Simulation summary

When fcc Pd is calculated with HSEsol, the Pd spin moment is 0.52 Bohr magnetons.